{"compound": "Al₅Ni₄Ti", "space_group": "P4/mmm", "method": "r2SCAN", "ρ_ab (phonon-limited, 300 K) [μΩ·cm]": 11.54, "phonon-limited electrical resistivity ρ_c at room temperature [μΩ·cm]": 17.07, "λ_e-ph": 0.275, "mean free path l_e of conduction electrons at room temperature [nm]": 10.33}
{"compound": "IrRuSrAs₂", "space_group": "I4̄m2", "system": "lattice fixed to that of BaRuIrAs₂", "method": "r2SCAN", "ρ_ab (phonon-limited, 300 K) [μΩ·cm]": 51.67, "phonon-limited electrical resistivity ρ_c at room temperature [μΩ·cm]": 119.5, "λ_e-ph": 0.530, "mean free path l_e of conduction electrons at room temperature [nm]": 3.772}
{"compound": "Ti2Re", "space_group": "P-3m1", "method": "r2SCAN", "ρ_ab (phonon-limited, 300 K) [μΩ·cm]": 31.87, "phonon-limited electrical resistivity ρ_c at room temperature [μΩ·cm]": 13.26, "λ_e-ph": 0.386, "mean free path l_e of conduction electrons at room temperature [nm]": 5.886}
{"compound": "MgHfGa2", "space_group": "P4/mmm", "method": "r2SCAN", "ρ_ab (phonon-limited, 300 K) [μΩ·cm]": 11.06, "phonon-limited electrical resistivity ρ_c at room temperature [μΩ·cm]": 9.314, "λ_e-ph": 0.286, "mean free path l_e of conduction electrons at room temperature [nm]": 13.90}
{"compound": "AlTiSc₂C", "space_group": "P4/mmm", "method": "r2SCAN", "ρ_ab (phonon-limited, 300 K) [μΩ·cm]": 32.40, "phonon-limited electrical resistivity ρ_c at room temperature [μΩ·cm]": 25.54, "λ_e-ph": 0.218, "mean free path l_e of conduction electrons at room temperature [nm]": 7.316}
{"compound": "CaCdSi", "space_group": "P4/nmm", "method": "r2SCAN", "remark": "doubtful", "ρ_ab (phonon-limited, 300 K) [μΩ·cm]": 64.60, "phonon-limited electrical resistivity ρ_c at room temperature [μΩ·cm]": 139.1, "λ_e-ph": 0.209, "mean free path l_e of conduction electrons at room temperature [nm]": 8.920}
{"compound": "RuV₂TiN₄", "space_group": "P3̄m1", "method": "r2SCAN", "ρ_ab (phonon-limited, 300 K) [μΩ·cm]": 30.64, "phonon-limited electrical resistivity ρ_c at room temperature [μΩ·cm]": 251.8, "λ_e-ph": 0.619, "mean free path l_e of conduction electrons at room temperature [nm]": 2.938}
{"compound": "Zn₂ZrHf", "space_group": "P4mm", "method": "r2SCAN", "ρ_ab (phonon-limited, 300 K) [μΩ·cm]": 35.46, "phonon-limited electrical resistivity ρ_c at room temperature [μΩ·cm]": 70.02, "λ_e-ph": 0.597, "mean free path l_e of conduction electrons at room temperature [nm]": 3.787}
{"compound": "Rh₃Ir", "space_group": "I4/mmm", "method": "PBEsol", "ρ_ab (phonon-limited, 300 K) [μΩ·cm]": 5.549, "phonon-limited electrical resistivity ρ_c at room temperature [μΩ·cm]": 6.185, "λ_e-ph": 0.373, "mean free path l_e of conduction electrons at room temperature [nm]": 7.660}
{"compound": "AlSnMg₆", "space_group": "P4/mmm", "system": "lattice fixed to that of Mg₆GaAl", "method": "PBEsol", "ρ_ab (phonon-limited, 300 K) [μΩ·cm]": 6.412, "phonon-limited electrical resistivity ρ_c at room temperature [μΩ·cm]": 7.080, "λ_e-ph": 0.333, "mean free path l_e of conduction electrons at room temperature [nm]": 15.85}
{"compound": "Si₃C", "space_group": "P4̄m2", "system": "+0.8% isotropic strain within the (001) plane", "method": "PBEsol", "remark": "doubtful", "ρ_ab (phonon-limited, 300 K) [μΩ·cm]": 47.27, "phonon-limited electrical resistivity ρ_c at room temperature [μΩ·cm]": 82.95, "λ_e-ph": 0.185, "mean free path l_e of conduction electrons at room temperature [nm]": 13.09}
{"compound": "ZnRh₂Si", "space_group": "P4/mmm", "system": "lattice fixed to that of Rh₂ZnAl", "method": "r2SCAN", "ρ_ab (phonon-limited, 300 K) [μΩ·cm]": 14.36, "phonon-limited electrical resistivity ρ_c at room temperature [μΩ·cm]": 18.96, "λ_e-ph": 0.384, "mean free path l_e of conduction electrons at room temperature [nm]": 15.17}
{"compound": "La₂TeS", "space_group": "R3̄m", "method": "r2SCAN", "remark": "doubtful", "ρ_ab (phonon-limited, 300 K) [μΩ·cm]": 39.16, "phonon-limited electrical resistivity ρ_c at room temperature [μΩ·cm]": 173.8, "λ_e-ph": 0.190, "mean free path l_e of conduction electrons at room temperature [nm]": 9.315}
{"compound": "SnNiAuPd", "space_group": "P3m1", "method": "r2SCAN", "ρ_ab (phonon-limited, 300 K) [μΩ·cm]": 14.08, "phonon-limited electrical resistivity ρ_c at room temperature [μΩ·cm]": 19.26, "λ_e-ph": 0.349, "mean free path l_e of conduction electrons at room temperature [nm]": 8.906}
{"compound": "ScMoSnN", "space_group": "P63mc", "method": "r2SCAN", "ρ_ab (phonon-limited, 300 K) [μΩ·cm]": 31.63, "phonon-limited electrical resistivity ρ_c at room temperature [μΩ·cm]": 53.07, "λ_e-ph": 0.510, "mean free path l_e of conduction electrons at room temperature [nm]": 5.582}
{"compound": "CdRu₂Y₃", "space_group": "P4/mmm", "system": "lattice fixed to that of Y₃Ru₂In", "method": "r2SCAN", "ρ_ab (phonon-limited, 300 K) [μΩ·cm]": 14.91, "phonon-limited electrical resistivity ρ_c at room temperature [μΩ·cm]": 16.78, "λ_e-ph": 0.346, "mean free path l_e of conduction electrons at room temperature [nm]": 9.437}
{"compound": "Pd₃Pt₅", "space_group": "R3̄m", "method": "r2SCAN", "ρ_ab (phonon-limited, 300 K) [μΩ·cm]": 12.09, "phonon-limited electrical resistivity ρ_c at room temperature [μΩ·cm]": 12.69, "λ_e-ph": 0.491, "mean free path l_e of conduction electrons at room temperature [nm]": 5.119}
{"compound": "Zn₂PdLaSi", "space_group": "I4mm", "method": "r2SCAN", "ρ_ab (phonon-limited, 300 K) [μΩ·cm]": 17.14, "phonon-limited electrical resistivity ρ_c at room temperature [μΩ·cm]": 19.38, "λ_e-ph": 0.397, "mean free path l_e of conduction electrons at room temperature [nm]": 7.769}
{"compound": "Ga₃AuBa", "space_group": "I4mm", "method": "r2SCAN", "ρ_ab (phonon-limited, 300 K) [μΩ·cm]": 19.40, "phonon-limited electrical resistivity ρ_c at room temperature [μΩ·cm]": 33.47, "λ_e-ph": 0.559, "mean free path l_e of conduction electrons at room temperature [nm]": 6.856}
{"compound": "PdTaSi", "space_group": "P6̄2m", "system": "lattice fixed to that of ZrPdSi", "method": "PBEsol", "remark": "doubtful", "ρ_ab (phonon-limited, 300 K) [μΩ·cm]": 469.0, "phonon-limited electrical resistivity ρ_c at room temperature [μΩ·cm]": 293.9, "λ_e-ph": 2.930, "mean free path l_e of conduction electrons at room temperature [nm]": 0.721}
{"compound": "MoWTa₂P₄", "space_group": "P3m1", "method": "r2SCAN", "ρ_ab (phonon-limited, 300 K) [μΩ·cm]": 41.47, "phonon-limited electrical resistivity ρ_c at room temperature [μΩ·cm]": 39.25, "λ_e-ph": 0.581, "mean free path l_e of conduction electrons at room temperature [nm]": 4.037}
{"compound": "LaIr2B2N", "space_group": "I4/mmm", "method": "r2SCAN", "ρ_ab (phonon-limited, 300 K) [μΩ·cm]": 17.84, "phonon-limited electrical resistivity ρ_c at room temperature [μΩ·cm]": 17.20, "λ_e-ph": 0.296, "mean free path l_e of conduction electrons at room temperature [nm]": 16.36}
{"compound": "Ca2PtAu3", "space_group": "R-3m", "method": "r2SCAN", "ρ_ab (phonon-limited, 300 K) [μΩ·cm]": 21.58, "phonon-limited electrical resistivity ρ_c at room temperature [μΩ·cm]": 30.18, "λ_e-ph": 0.445, "mean free path l_e of conduction electrons at room temperature [nm]": 7.575}
{"compound": "AlWNbTi", "space_group": "P4mm", "method": "r2SCAN", "ρ_ab (phonon-limited, 300 K) [μΩ·cm]": 48.26, "phonon-limited electrical resistivity ρ_c at room temperature [μΩ·cm]": 82.86, "λ_e-ph": 0.477, "mean free path l_e of conduction electrons at room temperature [nm]": 5.138}
{"compound": "IrTaSr", "space_group": "P4/nmm", "method": "r2SCAN", "ρ_ab (phonon-limited, 300 K) [μΩ·cm]": 13.02, "phonon-limited electrical resistivity ρ_c at room temperature [μΩ·cm]": 137.5, "λ_e-ph": 0.245, "mean free path l_e of conduction electrons at room temperature [nm]": 9.316}
{"compound": "ZrIr2In", "space_group": "I4/mmm", "method": "r2SCAN", "ρ_ab (phonon-limited, 300 K) [μΩ·cm]": 40.01, "phonon-limited electrical resistivity ρ_c at room temperature [μΩ·cm]": 3.474, "λ_e-ph": 0.189, "mean free path l_e of conduction electrons at room temperature [nm]": 19.33}
{"compound": "Pd2Si", "space_group": "P-62m", "measured": "resistivity = 18.91 μΩ cm (single crystal, in the basal plane, 293 K), resistivity = 13.73 μΩ cm (single crystal, along c, 293 K)", "method": "PBEsol", "ρ_ab (phonon-limited, 300 K) [μΩ·cm]": 22.75, "phonon-limited electrical resistivity ρ_c at room temperature [μΩ·cm]": 16.32, "λ_e-ph": 0.307, "mean free path l_e of conduction electrons at room temperature [nm]": 10.02}
{"compound": "Cu₂MgBa", "space_group": "R3̄m", "system": "lattice fixed to that of BaMgAu₂", "method": "r2SCAN", "ρ_ab (phonon-limited, 300 K) [μΩ·cm]": 23.17, "phonon-limited electrical resistivity ρ_c at room temperature [μΩ·cm]": 51.58, "λ_e-ph": 0.536, "mean free path l_e of conduction electrons at room temperature [nm]": 5.869}
{"compound": "TaNb2Ti2N5", "space_group": "P3m1", "system": "on the lattice of TaNb2V2N5", "method": "PBEsol", "ρ_ab (phonon-limited, 300 K) [μΩ·cm]": 20.75, "phonon-limited electrical resistivity ρ_c at room temperature [μΩ·cm]": 115.2, "λ_e-ph": 0.300, "mean free path l_e of conduction electrons at room temperature [nm]": 6.622}
{"compound": "Pd3Ge", "space_group": "I4/mcm", "method": "r2SCAN", "ρ_ab (phonon-limited, 300 K) [μΩ·cm]": 38.18, "phonon-limited electrical resistivity ρ_c at room temperature [μΩ·cm]": 46.93, "λ_e-ph": 0.216, "mean free path l_e of conduction electrons at room temperature [nm]": 13.70}
{"compound": "TiScP₂", "space_group": "I4₁/amd", "system": "lattice fixed to that of ScHfP₂", "method": "r2SCAN", "ρ_ab (phonon-limited, 300 K) [μΩ·cm]": 61.52, "phonon-limited electrical resistivity ρ_c at room temperature [μΩ·cm]": 84.38, "λ_e-ph": 0.626, "mean free path l_e of conduction electrons at room temperature [nm]": 2.598}
{"compound": "InAu₃", "space_group": "P6₃/mmc", "method": "PBEsol", "ρ_ab (phonon-limited, 300 K) [μΩ·cm]": 13.29, "phonon-limited electrical resistivity ρ_c at room temperature [μΩ·cm]": 9.232, "λ_e-ph": 0.610, "mean free path l_e of conduction electrons at room temperature [nm]": 8.192}